{"formula": "monoclinic zirconia", "case": "yttrium at the zirconium position complexed with silicon at the zirconium position, charge 0, spin 1/2, about C1 symmetry, nucleus: Zr with 7 O at 2.03 to 2.28 Å, 4.24 Å from the atom with the most spin", "xc": "PBEsol on HSE06 geometries", "remark": "a lower, rearranged state exists; the isotropic part is numerically unsure by about 3 MHz; the isotropic part lacks core polarization", "isotropic component of the ⁹¹Zr hyperfine tensor [MHz]": -22.5}
{"formula": "HZO (HfZrO₄)", "sg": "Pc, No. 7", "case": "rhodium at the hafnium position, polar orthorhombic phase, Hf and Zr in alternate (001) planes, charge -2, spin 1/2, about C1 symmetry, nucleus: Zr with 7 O at 1.96 to 2.29 Å, 3.49 Å from the atom with the most spin", "xc": "PBEsol on HSE06 geometries", "remark": "hardly checked against measurements for such a metal; the isotropic part is numerically unsure by about 3 MHz; the isotropic part lacks core polarization", "isotropic component of the ⁹¹Zr hyperfine tensor [MHz]": 1.66}
{"formula": "tetragonal zirconium silicate (ZrSiO₄)", "sg": "I4₁/amd, No. 141", "case": "silicon vacancy complexed with phosphorus at the silicon position, charge 0, spin 1/2, about Cs symmetry, nucleus: Zr with 8 O at 2.11 to 2.26 Å, 2.15 Å from the atom with the most spin", "xc": "DD-PBE0 on HSE06 geometries", "remark": "the isotropic part is numerically unsure by about 3 MHz; the isotropic part lacks core polarization", "isotropic component of the ⁹¹Zr hyperfine tensor [MHz]": 5.10}
{"formula": "alpha-quartz silica", "sg": "P3₂21, No. 154", "case": "zirconium at the silicon position complexed with boron at the silicon position, charge 0, spin 1/2, about C1 symmetry, nucleus: Zr with 5 O at 1.91 to 2.84 Å, part of the defect, 2.06 Å from the atom with the most spin", "xc": "HSE", "remark": "the isotropic part is numerically unsure by about 3 MHz; the isotropic part lacks core polarization", "isotropic component of the ⁹¹Zr hyperfine tensor [MHz]": 1.82}
{"formula": "o-hafnium oxide", "sg": "Pca2₁, No. 29", "case": "oxygen vacancy complexed with zirconium at the hafnium position, charge +1, spin 1/2, on the O site with 3 Hf at a mean 2.10 Å, about C1 symmetry, nucleus: Zr with 6 O at 2.11 to 2.21 Å, part of the defect and with the most spin", "xc": "PBEsol on HSE06 geometries", "remark": "the isotropic part is numerically unsure by about 3 MHz; the electron may be partly the host's own; the isotropic part lacks core polarization", "isotropic component of the ⁹¹Zr hyperfine tensor [MHz]": -122}